DFT results

Ca2Ti2As2OCl2 (I4/mmm), +1.5% biaxial strain in the (001) plane
functional: PBEsol
average volume per atom: 18.9 A^3/atom

intermetallic MoTaNb$_2$W$_4$ (C2/m)
functional: PET-OMat-S (machine-learned potential)
average volume per atom: 16.8 A^3/atom